Simulation summary

Within DFT (LDA), In4P2AsSb [P3m1] (at 4 GPa) is found to have an average volume per atom of 26.1 Å^3/atom.